{"formula": "Ti-Zn-Ga compound Ti3Zn2Ga", "sg": "P4/mmm", "xc": "DFT-LDA", "electronic density of states near the Fermi level (within about 0.2 eV) [states/eV per atom]": 0.983}
{"formula": "CmAs", "case": "(001) film, about 12 Å thick", "xc": "PBEsol+U", "electronic density of states near the Fermi level (within about 0.2 eV) [states/eV per atom]": 0.173, "electron spin polarization in an energy window around EF [%]": 33.00, "largest atomic spin magnetic moment [μ_B]": 6.745}
{"formula": "ruthenium silicide (Ru2Si)", "sg": "C2/m", "case": "(001) surface plane, 16.2 Å thick layer", "xc": "HSE", "electronic density of states near the Fermi level (within about 0.2 eV) [states/eV per atom]": 0.424}
{"formula": "Cr-Ir compound CrIr5", "sg": "Cmmm", "case": "(010) surface plane, 5.7 Å thick layer", "xc": "HSE12", "electronic density of states near the Fermi level (within about 0.2 eV) [states/eV per atom]": 0.592, "electron spin polarization in an energy window around EF [%]": 22.48, "largest atomic spin magnetic moment [μ_B]": 2.983}